DFT results

When LaGaPo₂ (R3̄m, #166) is calculated with r2SCAN+rVV10, the hole effective mass m_h* in the (001) plane is 0.21 m₀ and the c-axis hole mass m_h,c is 0.29 m₀.
We ran r2SCAN meta-GGA on La₂HgO₂S₂ (P4₂/nmc, #137) and found that its hole effective mass m_h* in the (001) plane is 0.82 m₀ and its c-axis hole mass m_h,c is 1.8 m₀.
We ran r2SCAN+rVV10 on Cs₂Li₂SnBr₆ (C2/m, #12) and found that its hole eff. mass (4° from c) is 1.0 m₀, its m_h* (∥ b) is 1.2 m₀ and its effective mass of holes at 4° to the bc-plane normal is 9.3 m₀.
We ran r2SCAN+rVV10 on C22H32CdN12O10 (P-1) and found that its hole effective mass along a direction 12° from [111] is 7.6 m₀, its hole effective mass along a direction 4° from [011̄] is 12 m₀ and its hole effective mass m_h* at 19° from [100] is 31 m₀.